compound  symmetry  case  method  remark  calculated band gap [eV]
La2Y2N3F3  Pm  -  HSE06@PBE  -  3.00
SnGeSTe  Cm  -  HSE06@PBE  -  0.68
palladium diarsenide (PdAs2)  C2/c  (001) surface, 10.6 Å thick film  HSE06 hybrid DFT  -  0.00
ScGe2SbS5  P3m1  two-dimensional structure, 2-layer slab  rev-vdW-DF2  doubtful  0.00